First-principles data

With GGA-PBEsol, we obtain for Bi substituting for Al at the Σ7 (321)[-111] symmetric tilt grain boundary in fcc Al (one Bi atom per 0.30 nm² of GB area, tension normal to the GB at 0 K, lateral lattice parameters fixed, 52-site bicrystal, minimum width 4.9 Å, GB spacing 14 Å) (remark: not checked against measurements; the boundary with Bi gave way in part first, so it may depend much on the loading steps) a change in the ideal tensile strength from the clean boundary's of -14.9 %. With r²SCAN, we obtain for an O atom (bonded to 1 In and 2 Ga; 3.89 Å from the defect) at interstitial H (charge +1; as a hydroxyl; nearest metals Ga at 2.4 Å, Zn at 2.4 Å, Zn at 2.5 Å, Zn at 2.8 Å and Ga at 2.9 Å) in amorphous InGaZnO4 (remark: such values missed their lab check; a learned potential made the glass) a quadrupole coupling C_Q of ¹⁷O of -3.99 MHz and a field-gradient asymmetry η of 0.42. With r2SCAN+rVV10 on r2SCAN geometries, we obtain for (210) cleavage of AlRu in Pm3̄m, No. 221 (cleavage between adjacent Ru and Al planes spaced 0.67 Å apart) (remark: not checked against measurements; r2SCAN probably overstates the clean faces' magnetism) a relaxed work of separation (both faces together, in the 1×1 cell) of 5.95 J/m², a rigid work of separation (both faces together, unrelaxed) of 6.29 J/m² and a peak traction (in rigid separation, estimated at r2SCAN's peak opening) of 37.3 GPa. With LAK on r2SCAN geometries, we obtain for an H atom (neighbours In at 1.73 Å (which has 5 O), Zn at 1.73 Å (3 O); nearest O at 2.23 and 2.53 Å) at an O vacancy holding one H (charge -1; as H on metal; the missing O was bonded to 3 In and 1 Zn; nearest metals In at 1.7 Å, Zn at 2.0 Å, Zn at 2.2 Å, Zn at 2.7 Å and Zn at 3.0 Å) in amorphous In-Zn-O with In:Zn = 1:3 (remark: such values missed their lab check, which had only other elements; a learned potential made the glass; it may ionize in a larger cell; metals trap two of the electrons, and in HSE06 such forms are almost never as stable as charge +1) a quadrupole coupling C_Q of ²H of 0.085 MHz and a field-gradient asymmetry η of 0.18. With r²SCAN, we obtain for the Sc-doped (101̄2)[12̄10] symmetric tilt GB in hcp Ru (optimal segregation site, A = 0.69 nm² per solute atom) a shortest Sc-Ru distance from the solute of 2.63 Å, a Bader charge of the Sc solute of 1.54 e and a Voronoi volume of the Sc solute of 15.7 Å³. With scalar-relativistic r2SCAN, we obtain for an isolated pair of neutral Na and As atoms (lowest electronic state found, the interaction energy over the bare nuclei's repulsion) (remark: not checked against measurements) a screening function (1.1 Å apart) of 0.00800, a screening function (1.2 Å apart) of 0.00589, a screening function (1.3 Å apart) of 0.00443, a screening function (1.4 Å apart) of 0.00339, a screening function (1.5 Å apart) of 0.00263 and a screening function (1.6 Å apart) of 0.00204. Calculations on the N–W pair (neutral atoms, isolated) (lowest-lying state found, measured from the free-atom dissociation limit) with scalar-relativistic r2SCAN (remark: not checked against measurements) yield an interaction energy (0.5 Å apart) of 771.1 eV, an interaction energy (0.6 Å apart) of 424.3 eV and an interaction energy (0.7 Å apart) of 238.4 eV. Calculations on NH₂_ad on the rhodium (111) facet already bearing Cp ligands at a surface density of 1.3 nm⁻² (in-plane cell area 1.57 nm²) with RPBE//rev-vdW-DF2 (remark: the same calculation in rev-vdW-DF2 missed its lab check on clean surfaces) yield a formation energy (against NH3(g) and H2(g)) of 0.19 eV. Calculations on solid Ru(C6H4N)(C5H5) (C6H4N has SMILES [N-]=C=C1C=CC=C1) (molecular crystal, space group P212121, 4 formula units per primitive cell, hypothetical packing copied from the Fe analogue) with PBE0-D4//rev-vdW-DF2 (remark: the same calculation in rev-vdW-DF2 missed its lab check on differences between like compounds) yield a static sublimation energy (no vibrations) of 97.0 kJ/mol, a sublimation enthalpy at 298 K of 91.0 kJ/mol and a D4 dispersion part of the static sublimation energy of 88.7 kJ/mol. With r2SCAN-D4//ωB97X-D3(BJ), we obtain for the gas-phase dissociation 1-C4F8 → C2F5 + C2F3 (parent molecule: octafluoro-1-butene) (remark: not checked against measurements) a bond dissociation energy at 0 K of 4.24 eV. Calculations on migration of the hydrogen interstitial in TiSi₂ in Fddd, No. 70 (a < b < c, at the highest saddle point for diffusion in the (001) plane, H coordinated by 2 Si and 1 Ti) with r²SCAN (remark: rough, from a coarse k-mesh) yield a relaxation volume of 2.8 Å³. With HISS, we obtain for F_O in amorphous Ga-Zn oxide (Ga:Zn = 1:2) (n-type limit (EF at the CBM), chemical potentials set by ½F₂ and ½O₂, original first shell of the O site: Ga at 1.85 Å, Zn at 1.97, 2.02 and 2.12 Å) (remark: a learned potential made the glass; not checked against measurements; one site in one model) a formation energy (charge +1) of -0.26 eV and a formation energy (charge -1) of -0.47 eV. Calculations on the S–Rb pair (neutral atoms, isolated) (lowest-lying state found, measured from the free-atom dissociation limit) with scalar-relativistic LDA (remark: not checked against measurements) yield an interaction energy (1.8 Å apart) of 2.982 eV, an interaction energy (2 Å apart) of -0.241 eV, an interaction energy (2.2 Å apart) of -1.870 eV and an interaction energy (2.4 Å apart) of -2.615 eV. With r²SCAN, we obtain for oxygen vacancy in amorphous indium–gallium oxide (In:Ga atomic ratio 1:1) (sample #7, 180 atoms) (remark: a learned potential made the glass; not checked against measurements; the RPA puts such levels lower in energy; corrected for the glass's own relaxation) a transition level below conduction band (+2/0, between each charge's most stable site) of -0.34 eV. With ωB97X-D3(BJ), we obtain for the gas-phase SiHCl₃ + Al(C₂H₅)₃ ligand-exchange product complex before dissociation into SiHCl₂CH₂CH₃ and Al(C₂H₅)₂Cl (spin multiplicity 1) a Al-Cl distance (bond that the reaction forms) of 2.15 Å and a Al-Cl Mayer bond order (bond that the reaction forms) of 0.99. Calculations on the etch step (*Si)2(*SiF)SiF + H2O(g) + H2O(g) → (*Si)2(*SiF)Si(OH) + HF(g) + H2O(g) (H2O replacing F, with a second H2O as the proton's relay) on Si(100)-(2×1), with one F on each dimer atom (1.18 nm² cell) with HSE06-D3(BJ)//r2SCAN+rVV10 (remark: its k-points omit Γ, so the gap may be too wide) yield a computed gap of the thin slab with its surface states (before the step) of 1.88 eV, a highest occupied level of the slab (before the step, relative to vacuum) of -7.12 eV, a lowest unoccupied level of the slab (before the step, relative to vacuum) of -5.24 eV, a computed gap of the thin slab with its surface states (after the step, with any gaseous product gone) of 1.88 eV, a highest occupied level of the slab (after the step, with any gaseous product gone, relative to vacuum) of -6.76 eV and a lowest unoccupied level of the slab (after the step, with any gaseous product gone, relative to vacuum) of -4.88 eV.